According to transition-state theory on rev-vdW-DF2//r²SCAN+rVV10, RuO4 adsorbed on a full inhibitor layer of butanal (bound by butanal → C4H7O* + ½ H2; 5.6 per nm²) on TiN(100) (clean surface) (1.78 nm² surface unit cell, gas-phase pressure of 10 Pa) (remark: not checked against measurements; each molecule is taken to wait as the bound ion; the adsorbed precursor is ionized, so this holds only at about one per cell; with estimated vibrations) has a log10(equilibrium coverage) of the molecularly adsorbed species at 250 °C, as a fraction of sites and with reactions neglected of -4.1. According to r²SCAN with HSE06 band edges, interstitial Ru (Ru_i) in rhombohedral AlF3 (chemical potentials referenced to the elemental phases) (remark: a lower state may be missing; not checked against measurements) has a defect formation energy at mid-gap of 6.29 eV and a preferred defect charge q with the electron chemical potential at mid-gap of 1 e.